Computed values

LDA gives the (0001) AgCu2Al4 surface [R-3m] (15.3 Å film) (remark: doubtful: it includes the strain energy of another functional's geometry) a surface energy γ of 0.88 J m⁻².

r²SCAN+SOC gives Al substituting for Ge (site 6 of 8) in Sn5Ge8Si [Imm2] (1 in 16) a near-Fermi-level density of states (DOS, window half-width ≈ 0.4 eV) of 0.120 states/eV per atom.

HSE06 gives the (100) AcZnPO surface [P4/nmm] (14.3 Å film) an average nearest-neighbor distance of 2.407 Å, a distance between the top and bottom atomic planes of the slab of 12.48 Å and a closest atom–atom distance of 2.327 Å.

MS-PBEl predicts that BaCaPb4 [Pnma] (remark: doubtful: it includes the strain energy of another functional's geometry) has a heat of formation of -0.44 eV atom⁻¹.

MACE-MPA-0 (machine-learned potential) gives Sr2GdO4 [Pbam] (remark: without LO-TO splitting) a maximum zone-center phonon frequency (no LO-TO splitting) of 441 cm-1.

r²SCAN gives Ti2V3Ir [R-3m] a second-order elastic constant C33 of 350.6 GPa, a second-order elastic constant C44 of 97.85 GPa, a Poisson's ratio (Hill) of 0.314, a polycrystalline P-wave velocity of 6.149 km/s, an isotropic aggregate VS of 3.202 km/s and a θD from elastic constants of 434.0 K.

LDA predicts that Mg2TeSe [P4/mmm] (remark: doubtful: it includes the strain energy of another functional's geometry) has an enthalpy of mixing ΔH_mix from the Fm-3m end members MgSe and MgTe of 54.37 meV/atom.

HSE06 predicts that neutral Vac_Ga (site 1 of 3) in Ba2Zn3Ga4Sn [P-4m2] (30-atom cell) has a near-Fermi-level density of states (DOS, window half-width ≈ 0.4 eV) of 0.303 states/eV per atom.